DFT results

crystal  symmetry  theory  calculated band gap [eV]
NiCu  #51  DFT (PBEsol)  0.00